{"formula": "C6H5IO", "sg": "P21/c", "xc": "r²SCAN+rVV10 shifted to the HSE06 gap", "RI (long-wavelength limit)": 1.97, "ion-clamped dielectric constant": 3.90, "refractive index n (λ = 589 nm)": 2.05, "optical anisotropy Δn in the long-wavelength limit": 0.085, "birefringence (λ = 589 nm)": 0.105, "Abbe number (ν_d)": 17}
{"formula": "PbLi2SiSeS3", "sg": "Cm", "xc": "r²SCAN shifted to the HSE06 gap + SOC", "RI (long-wavelength limit)": 2.65, "ion-clamped dielectric constant": 7.04, "refractive index n (λ = 589 nm)": 3.16, "optical anisotropy Δn in the long-wavelength limit": 0.160, "birefringence (λ = 589 nm)": 0.432, "direct absorption edge (α = 1 μm⁻¹) [eV]": 2.03}
{"formula": "CsHTe", "sg": "Amm2", "xc": "r²SCAN+rVV10 shifted to the HSE06 gap", "RI (long-wavelength limit)": 2.15, "ion-clamped dielectric constant": 4.60, "refractive index n (λ = 589 nm)": 2.37, "optical anisotropy Δn in the long-wavelength limit": 0.628, "birefringence (λ = 589 nm)": 1.001, "direct absorption edge (α = 1 μm⁻¹) [eV]": 2.96}
{"formula": "Cd2CaRb2Te4", "sg": "C2/m", "xc": "r²SCAN+rVV10 shifted to the HSE06 gap", "RI (long-wavelength limit)": 2.40, "ion-clamped dielectric constant": 5.74, "refractive index n (λ = 589 nm)": 2.63, "optical anisotropy Δn in the long-wavelength limit": 0.077, "birefringence (λ = 589 nm)": 0.110, "direct absorption edge (α = 1 μm⁻¹) [eV]": 2.36}
{"formula": "Rb2HgHF6", "sg": "C2/m", "xc": "r²SCAN shifted to the HSE06 gap", "RI (long-wavelength limit)": 1.60, "ion-clamped dielectric constant": 2.56, "refractive index n (λ = 589 nm)": 1.66, "optical anisotropy Δn in the long-wavelength limit": 0.193, "birefringence (λ = 589 nm)": 0.264, "direct absorption edge (α = 1 μm⁻¹) [eV]": 2.40}
{"formula": "SnMgK2S4", "sg": "I-4", "xc": "r²SCAN+rVV10 shifted to the HSE06 gap", "RI (long-wavelength limit)": 2.03, "ion-clamped dielectric constant": 4.12, "refractive index n (λ = 589 nm)": 2.11, "optical anisotropy Δn in the long-wavelength limit": 0.095, "birefringence (λ = 589 nm)": 0.103, "Abbe number (ν_d)": 16}
{"formula": "Ra2UO4", "sg": "Pbam", "xc": "r²SCAN+U shifted to the HSE06 gap", "RI (long-wavelength limit)": 2.05, "ion-clamped dielectric constant": 4.22, "refractive index n (λ = 589 nm)": 2.12, "optical anisotropy Δn in the long-wavelength limit": 0.119, "birefringence (λ = 589 nm)": 0.145, "direct absorption edge (α = 1 μm⁻¹) [eV]": 1.59}
{"formula": "PdZnCdF6", "sg": "P-31c", "xc": "r²SCAN shifted to the HSE06 gap", "RI (long-wavelength limit)": 1.59, "ion-clamped dielectric constant": 2.54, "refractive index n (λ = 589 nm)": 1.61, "optical anisotropy Δn in the long-wavelength limit": 0.038, "birefringence (λ = 589 nm)": 0.040, "Abbe number (ν_d)": 46}
{"formula": "C2H8AgN2O4Re", "sg": "P-1", "xc": "r²SCAN+rVV10 shifted to the HSE06 gap", "RI (long-wavelength limit)": 1.83, "ion-clamped dielectric constant": 3.36, "refractive index n (λ = 589 nm)": 1.87, "optical anisotropy Δn in the long-wavelength limit": 0.019, "birefringence (λ = 589 nm)": 0.023, "Abbe number (ν_d)": 30}
{"formula": "CdAgYF6", "sg": "P42nm", "xc": "r²SCAN shifted to the HSE06 gap", "RI (long-wavelength limit)": 1.51, "ion-clamped dielectric constant": 2.27, "refractive index n (λ = 589 nm)": 1.52, "optical anisotropy Δn in the long-wavelength limit": 0.023, "birefringence (λ = 589 nm)": 0.024, "Abbe number (ν_d)": 66}
{"formula": "ScCo2RbCl8", "sg": "C2/m", "xc": "r²SCAN+U+rVV10 shifted to the HSE06 gap", "RI (long-wavelength limit)": 1.75, "ion-clamped dielectric constant": 3.05, "refractive index n (λ = 589 nm)": 1.78, "optical anisotropy Δn in the long-wavelength limit": 0.035, "birefringence (λ = 589 nm)": 0.039, "Abbe number (ν_d)": 29}
{"formula": "PuAgH2Cl8", "sg": "P-1", "xc": "r²SCAN+rVV10 shifted to the HSE06 gap", "RI (long-wavelength limit)": 2.08, "ion-clamped dielectric constant": 4.33, "refractive index n (λ = 589 nm)": 1.82, "optical anisotropy Δn in the long-wavelength limit": 0.459, "birefringence (λ = 589 nm)": 1.247, "direct absorption edge (α = 1 μm⁻¹) [eV]": 1.44}
{"formula": "Cu2PbCs2Cl6", "sg": "C2/m", "xc": "r²SCAN shifted to the HSE06 gap + SOC", "RI (long-wavelength limit)": 1.89, "ion-clamped dielectric constant": 3.57, "refractive index n (λ = 589 nm)": 1.98, "optical anisotropy Δn in the long-wavelength limit": 0.069, "birefringence (λ = 589 nm)": 0.094, "Abbe number (ν_d)": 12}
{"formula": "CsGdZnTeSe2", "sg": "Cmcm", "xc": "r²SCAN+rVV10 shifted to the HSE06 gap", "RI (long-wavelength limit)": 2.33, "ion-clamped dielectric constant": 5.45, "refractive index n (λ = 589 nm)": 2.49, "optical anisotropy Δn in the long-wavelength limit": 0.138, "birefringence (λ = 589 nm)": 0.197, "Abbe number (ν_d)": 10}
{"formula": "SnZn3K2P4", "sg": "Cm", "xc": "r²SCAN shifted to the HSE06 gap", "RI (long-wavelength limit)": 2.84, "ion-clamped dielectric constant": 8.09, "refractive index n (λ = 589 nm)": 3.11, "optical anisotropy Δn in the long-wavelength limit": 0.311, "birefringence (λ = 589 nm)": 0.364, "direct absorption edge (α = 1 μm⁻¹) [eV]": 1.71}
{"formula": "RbNdP4O12", "sg": "P21/c", "xc": "r²SCAN shifted to the HSE06 gap", "RI (long-wavelength limit)": 1.60, "ion-clamped dielectric constant": 2.57, "refractive index n (λ = 589 nm)": 1.61, "optical anisotropy Δn in the long-wavelength limit": 0.010, "birefringence (λ = 589 nm)": 0.011, "Abbe number (ν_d)": 78}
{"formula": "C40 MoSi2", "observed": "MoSi2 (C11b, I4/mmm): refractive index = 4.778 (single crystal, at 1239.8 nm, in the basal plane, ellipsometry)", "xc": "r²SCAN shifted to the HSE06 gap", "RI (long-wavelength limit)": 4.77, "ion-clamped dielectric constant": 22.8, "refractive index n (λ = 589 nm)": 6.18, "optical anisotropy Δn in the long-wavelength limit": 0.222, "birefringence (λ = 589 nm)": 1.153, "direct absorption edge (α = 1 μm⁻¹) [eV]": 1.26}
{"formula": "MnMgN2", "sg": "R-3m", "xc": "r²SCAN shifted to the HSE06 gap", "RI (long-wavelength limit)": 3.16, "ion-clamped dielectric constant": 10.0, "refractive index n (λ = 589 nm)": 3.83, "optical anisotropy Δn in the long-wavelength limit": 0.544, "birefringence (λ = 589 nm)": 1.107, "direct absorption edge (α = 1 μm⁻¹) [eV]": 2.13}
{"formula": "TlGeICl2", "sg": "Cm", "xc": "r²SCAN+rVV10 shifted to the HSE06 gap", "RI (long-wavelength limit)": 2.52, "ion-clamped dielectric constant": 6.33, "refractive index n (λ = 589 nm)": 2.80, "optical anisotropy Δn in the long-wavelength limit": 0.731, "birefringence (λ = 589 nm)": 0.986, "direct absorption edge (α = 1 μm⁻¹) [eV]": 1.17}
{"formula": "NiCa6N5", "sg": "P63/mcm", "xc": "r²SCAN shifted to the HSE06 gap", "RI (long-wavelength limit)": 2.45, "ion-clamped dielectric constant": 6.03, "refractive index n (λ = 589 nm)": 2.82, "optical anisotropy Δn in the long-wavelength limit": 0.399, "birefringence (λ = 589 nm)": 1.250, "direct absorption edge (α = 1 μm⁻¹) [eV]": 1.49}
{"formula": "CeNaBrCl4", "sg": "C2/m", "xc": "r²SCAN+rVV10 shifted to the HSE06 gap", "RI (long-wavelength limit)": 1.84, "ion-clamped dielectric constant": 3.40, "refractive index n (λ = 589 nm)": 1.97, "optical anisotropy Δn in the long-wavelength limit": 0.079, "birefringence (λ = 589 nm)": 0.111, "direct absorption edge (α = 1 μm⁻¹) [eV]": 2.78}
{"formula": "Mn2BaCs3Br9", "sg": "P-3m1", "xc": "r²SCAN+U+rVV10 shifted to the HSE06 gap", "RI (long-wavelength limit)": 1.80, "ion-clamped dielectric constant": 3.25, "refractive index n (λ = 589 nm)": 1.84, "optical anisotropy Δn in the long-wavelength limit": 0.006, "birefringence (λ = 589 nm)": 0.007, "Abbe number (ν_d)": 30}
{"formula": "InAgBaP2", "sg": "C2/m", "xc": "r²SCAN+rVV10 shifted to the HSE06 gap", "RI (long-wavelength limit)": 3.27, "ion-clamped dielectric constant": 10.7, "refractive index n (λ = 589 nm)": 3.76, "optical anisotropy Δn in the long-wavelength limit": 0.125, "birefringence (λ = 589 nm)": 0.192, "direct absorption edge (α = 1 μm⁻¹) [eV]": 0.93}
{"formula": "K3CeP2O8", "sg": "P21/m", "xc": "r²SCAN+U shifted to the HSE06 gap", "RI (long-wavelength limit)": 1.60, "ion-clamped dielectric constant": 2.55, "refractive index n (λ = 589 nm)": 1.61, "optical anisotropy Δn in the long-wavelength limit": 0.008, "birefringence (λ = 589 nm)": 0.008, "Abbe number (ν_d)": 86}
{"formula": "Ba2MnF6", "sg": "I4/mmm", "xc": "r²SCAN+U shifted to the HSE06 gap", "RI (long-wavelength limit)": 1.57, "ion-clamped dielectric constant": 2.46, "refractive index n (λ = 589 nm)": 1.58, "optical anisotropy Δn in the long-wavelength limit": 0.010, "birefringence (λ = 589 nm)": 0.011, "Abbe number (ν_d)": 75}
{"formula": "WFeBa2O6", "sg": "R-3m", "xc": "r²SCAN+U shifted to the HSE06 gap", "RI (long-wavelength limit)": 2.22, "ion-clamped dielectric constant": 4.91, "refractive index n (λ = 589 nm)": 2.38, "optical anisotropy Δn in the long-wavelength limit": 0.110, "birefringence (λ = 589 nm)": 0.218, "direct absorption edge (α = 1 μm⁻¹) [eV]": 2.40}
{"formula": "CrGaAg2O4", "sg": "P-3m1", "xc": "r²SCAN+U shifted to the HSE06 gap", "RI (long-wavelength limit)": 2.35, "ion-clamped dielectric constant": 5.53, "refractive index n (λ = 589 nm)": 2.48, "optical anisotropy Δn in the long-wavelength limit": 0.083, "birefringence (λ = 589 nm)": 0.090, "direct absorption edge (α = 1 μm⁻¹) [eV]": 3.02}
{"formula": "FeNiRb2S4", "sg": "Fddd", "xc": "r²SCAN+rVV10 shifted to the HSE06 gap", "RI (long-wavelength limit)": 2.69, "ion-clamped dielectric constant": 7.26, "refractive index n (λ = 589 nm)": 2.35, "optical anisotropy Δn in the long-wavelength limit": 0.892, "birefringence (λ = 589 nm)": 0.254, "direct absorption edge (α = 1 μm⁻¹) [eV]": 1.29}
{"formula": "BiMnK", "sg": "P4/nmm", "xc": "r²SCAN+rVV10 shifted to the HSE06 gap", "RI (long-wavelength limit)": 3.03, "ion-clamped dielectric constant": 9.17, "refractive index n (λ = 589 nm)": 3.78, "optical anisotropy Δn in the long-wavelength limit": 0.239, "birefringence (λ = 589 nm)": 0.338, "direct absorption edge (α = 1 μm⁻¹) [eV]": 1.26}
{"formula": "Mg3P2", "sg": "P-3m1", "xc": "r²SCAN shifted to the HSE06 gap", "RI (long-wavelength limit)": 2.85, "ion-clamped dielectric constant": 8.10, "refractive index n (λ = 589 nm)": 3.15, "optical anisotropy Δn in the long-wavelength limit": 0.104, "birefringence (λ = 589 nm)": 0.185, "direct absorption edge (α = 1 μm⁻¹) [eV]": 2.99}
{"formula": "VPbRbS4", "sg": "P21/m", "xc": "r²SCAN+rVV10 shifted to the HSE06 gap", "RI (long-wavelength limit)": 2.51, "ion-clamped dielectric constant": 6.32, "refractive index n (λ = 589 nm)": 2.81, "optical anisotropy Δn in the long-wavelength limit": 0.248, "birefringence (λ = 589 nm)": 0.407, "direct absorption edge (α = 1 μm⁻¹) [eV]": 2.59}
{"formula": "CaSb3O13P3", "sg": "P21/m", "xc": "r²SCAN shifted to the HSE06 gap", "RI (long-wavelength limit)": 1.88, "ion-clamped dielectric constant": 3.52, "refractive index n (λ = 589 nm)": 1.93, "optical anisotropy Δn in the long-wavelength limit": 0.105, "birefringence (λ = 589 nm)": 0.131, "Abbe number (ν_d)": 19}